Ba3O6RhSc [R-3c, No. 167]
functional: r2SCAN
average on-site force constant of Ba: 114 N/m
average on-site force constant of Sc: 247 N/m
average on-site force constant of Rh: 463 N/m
average on-site force constant of O: 149 N/m

F6FeNb [P-1, No. 2]
functional: r2SCAN+U
average on-site force constant of Fe: 181 N/m
average on-site force constant of Nb: 526 N/m
average on-site force constant of F: 116 N/m

BiInPd2Zr2 [I-42d, No. 122]
functional: r2SCAN
average on-site force constant of Zr: 144 N/m
average on-site force constant of Pd: 144 N/m
average on-site force constant of In: 131 N/m
average on-site force constant of Bi: 150 N/m

HoNbO4 [C2/c]
functional: r2SCAN
average on-site force constant of Ho: 220 N/m
average on-site force constant of Nb: 600 N/m
average on-site force constant of O: 226 N/m

CoMg14O16V [Pmmm, No. 47]
functional: r2SCAN+U
average on-site force constant of Mg: 186 N/m
average on-site force constant of Co: 201 N/m
average on-site force constant of V: 295 N/m
average on-site force constant of O: 196 N/m

AgCuIn2Se4 [I-42m, No. 121]
functional: r2SCAN+rVV10
average on-site force constant of Ag: 54 N/m
average on-site force constant of Cu: 66 N/m
average on-site force constant of In: 130 N/m
average on-site force constant of Se: 126 N/m

BiCaO3 [R3, No. 146]
functional: r2SCAN
average on-site force constant of Ca: 133 N/m
average on-site force constant of Bi: 315 N/m
average on-site force constant of O: 146 N/m

BiSe3Y [P21/m, No. 11]
functional: r2SCAN+rVV10
average on-site force constant of Y: 120 N/m
average on-site force constant of Bi: 95 N/m
average on-site force constant of Se: 85 N/m

F6MnV [P-1, No. 2]
functional: r2SCAN+U
average on-site force constant of Mn: 163 N/m
average on-site force constant of V: 525 N/m
average on-site force constant of F: 119 N/m

CaBi2O6 [P-31m]
functional: r2SCAN
average on-site force constant of Ca: 94 N/m
average on-site force constant of Bi: 463 N/m
average on-site force constant of O: 177 N/m

Na3NpO4(OH)2·2H2O [P21/c, No. 14]
functional: r2SCAN
average on-site force constant of Na: 47 N/m
average on-site force constant of Np: 908 N/m
average on-site force constant of O: 303 N/m
average on-site force constant of H: 239 N/m

K2ZnBr4 [P21]
functional: r2SCAN+rVV10
average on-site force constant of K: 26 N/m
average on-site force constant of Zn: 115 N/m
average on-site force constant of Br: 56 N/m